Task: estimate the DD-r²SCAN result for the Si_N–V_N complex in beta-Si3N4 (at N sites with 3 Si neighbors (average 1.73 Å) and 3 Si neighbors (average 1.74 Å), spin moment 0 μB in the +2 charge state and 1 μB in the +1 charge state, with the +1 charge state in a metastable structure) (remark: such values missed their lab check).
Answer: Franck–Condon shift d_FC in charge state +2, from the geometry of charge state +1 0.97 eV, electron–phonon coupling strength (Huang–Rhys factor) in charge state +2, from the geometry of charge state +1 21, effective phonon energy ħΩ in charge state +2, along the +2/+1 configuration coordinate 39 meV, Franck–Condon shift d_FC in charge state +1, from the geometry of charge state +2 0.99 eV, electron–phonon coupling strength (Huang–Rhys factor) in charge state +1, from the geometry of charge state +2 21 and effective phonon energy ħΩ in charge state +1, along the +2/+1 configuration coordinate 40 meV

Q: What does r2SCAN give for interstitial Ta in monoclinic HfO2 (P21/c) (net spin 1 μB at charge 0 and 0 μB at charge -1) (remark: such values missed their lab check)?
A: The Franck–Condon shift d_FC in charge state 0, from the geometry of charge state -1 is 0.58 eV, the electron–phonon coupling strength (Huang–Rhys factor) in charge state 0, from the geometry of charge state -1 is 15, the effective phonon energy ħΩ in charge state 0, along the 0/-1 configuration coordinate is 25 meV, the Franck–Condon shift d_FC in charge state -1, from the geometry of charge state 0 is 0.55 eV, the electron–phonon coupling strength (Huang–Rhys factor) in charge state -1, from the geometry of charge state 0 is 14 and the effective phonon energy ħΩ in charge state -1, along the 0/-1 configuration coordinate is 24 meV.

Q: What does r2SCAN give for the F_N–V_Ga complex in wurtzite GaN (P63mc) (μ_tot(q = +2) = 1 μB, μ_tot(q = +1) = 2 μB) (remark: the spin is unsure; may be a broken-symmetry spin state; one charge would lose its carrier to a band; such values missed their lab check)?
A: The Franck–Condon shift d_FC in charge state +2, from the geometry of charge state +1 is 0.35 eV, the electron–phonon coupling strength (Huang–Rhys factor) in charge state +2, from the geometry of charge state +1 is 8.3, the effective phonon energy ħΩ in charge state +2, along the +2/+1 configuration coordinate is 31 meV, the Franck–Condon shift d_FC in charge state +1, from the geometry of charge state +2 is 0.35 eV, the electron–phonon coupling strength (Huang–Rhys factor) in charge state +1, from the geometry of charge state +2 is 8.4 and the effective phonon energy ħΩ in charge state +1, along the +2/+1 configuration coordinate is 30 meV.

Task: estimate the HSE06 result for V_Zn in wurtzite ZnO (P63mc) (μ_tot(q = +1) = 3 μB, μ_tot(q = 0) = 2 μB) (remark: such values missed their lab check).
Answer: Franck–Condon shift d_FC in charge state +1, from the geometry of charge state 0 0.56 eV, electron–phonon coupling strength (Huang–Rhys factor) in charge state +1, from the geometry of charge state 0 18, effective phonon energy ħΩ in charge state +1, along the +1/0 configuration coordinate 23 meV, Franck–Condon shift d_FC in charge state 0, from the geometry of charge state +1 0.63 eV, electron–phonon coupling strength (Huang–Rhys factor) in charge state 0, from the geometry of charge state +1 18 and effective phonon energy ħΩ in charge state 0, along the +1/0 configuration coordinate 28 meV

Task: estimate the HSE06 result for a vacancy of C in 4H-SiC (P63mc) (on the quasi-cubic site of C, net spin 0 μB at charge +2 and 1 μB at charge +1) (remark: such values missed their lab check).
Answer: Franck–Condon shift d_FC in charge state +2, from the geometry of charge state +1 0.63 eV, electron–phonon coupling strength (Huang–Rhys factor) in charge state +2, from the geometry of charge state +1 14, effective phonon energy ħΩ in charge state +2, along the +2/+1 configuration coordinate 42 meV, Franck–Condon shift d_FC in charge state +1, from the geometry of charge state +2 0.54 eV, electron–phonon coupling strength (Huang–Rhys factor) in charge state +1, from the geometry of charge state +2 12 and effective phonon energy ħΩ in charge state +1, along the +2/+1 configuration coordinate 39 meV

Q: What does DD-r²SCAN give for Li_Ga in monoclinic Ga2O3 (Ga site with O coordination number 4 and average bond distance 1.84 Å, supercell moment 1 μB for charge -1, 0 μB for charge -2, metastable atomic arrangement for charge -2) (remark: such values missed their lab check)?
A: The Franck–Condon shift d_FC in charge state -1, from the geometry of charge state -2 is 1.37 eV, the electron–phonon coupling strength (Huang–Rhys factor) in charge state -1, from the geometry of charge state -2 is 32, the effective phonon energy ħΩ in charge state -1, along the -1/-2 configuration coordinate is 38 meV, the Franck–Condon shift d_FC in charge state -2, from the geometry of charge state -1 is 1.47 eV, the electron–phonon coupling strength (Huang–Rhys factor) in charge state -2, from the geometry of charge state -1 is 32 and the effective phonon energy ħΩ in charge state -2, along the -1/-2 configuration coordinate is 42 meV.

Task: estimate the HISS result for a vacancy of Si in HfSiO4 (I41/amd) (net spin 3 μB at charge +1 and 2 μB at charge 0) (remark: the same atoms are lower as another defect; the spin is unsure; such values missed their lab check).
Answer: Franck–Condon shift d_FC in charge state +1, from the geometry of charge state 0 1.73 eV, electron–phonon coupling strength (Huang–Rhys factor) in charge state +1, from the geometry of charge state 0 52, effective phonon energy ħΩ in charge state +1, along the +1/0 configuration coordinate 29 meV, Franck–Condon shift d_FC in charge state 0, from the geometry of charge state +1 1.64 eV, electron–phonon coupling strength (Huang–Rhys factor) in charge state 0, from the geometry of charge state +1 42 and effective phonon energy ħΩ in charge state 0, along the +1/0 configuration coordinate 34 meV

Q: What does HISS give for the V_Si–F_i complex in diamond cubic Si (Fd-3m) (μ_tot(q = +1) = 0 μB, μ_tot(q = 0) = 1 μB) (remark: such values missed their lab check)?
A: The Franck–Condon shift d_FC in charge state +1, from the geometry of charge state 0 is 0.31 eV and the Franck–Condon shift d_FC in charge state 0, from the geometry of charge state +1 is 0.01 eV.